First-principles data

| Crystal | System | Theory | Remark | log10 of the reactive uptake coefficient at 250 °C |
|---|---|---|---|---|
| bare TiN(100) | reaction Ru(EtCp)2 → C14H17Ru* + H* (by C-H scission, on the surface's metal atoms; Ru(EtCp)2 = bis(ethylcyclopentadienyl)ruthenium) at a full inhibitor layer of 1,3-dimethylimidazol-2-ylidene (bound by IMe → C5H7N2* + ½ H2; 3.4 per nm²), 1.78 nm² cell, gas at 10 Pa | transition-state theory on rev-vdW-DF2//r2SCAN+rVV10 | not checked against measurements; with estimated vibrations | -17.4 |
| bare (0001) face of ruthenium | reaction Mo(C6H6)2 → C12H11Mo* + H* (by C-H scission), 1.01 nm² surface unit cell, gas-phase pressure of 10 Pa | transition-state theory on r2SCAN+rVV10 | this method missed its lab check on sticking probabilities; a structure isn't fully relaxed; crowded by its periodic images | 0.0 |
| bare (110) face of tungsten | reaction Hf(NO3)4 → HfN4O12* (with its ring open) at a full inhibitor layer of aniline (bound by aniline → C6H6N* + ½ H2; 2.0 per nm²), less one molecule per cell,, 1.48 nm² surface unit cell, gas-phase pressure of 10 Pa | transition-state theory on rev-vdW-DF2//r2SCAN+rVV10 | not checked against measurements; an upper limit; with estimated vibrations | 0.0 |
| bare (110) face of molybdenum | reaction GaMe3 → GaMe2* + Me* (GaMe3 = trimethylgallium), 1.12 nm² surface unit cell, gas-phase pressure of 10 Pa | transition-state theory on rev-vdW-DF2//r2SCAN+rVV10 | this method missed its lab check on sticking probabilities; a lower, reacted state exists; an upper limit; no saddle was found | 0.0 |